alpha-zinc pyrovanadate, +2.25% shear, axes [010] and [100]; DFT (PBEsol) (remark: without LO-TO splitting); highest phonon wavenumber at q = 0 (without LO–TO splitting) 964 1/cm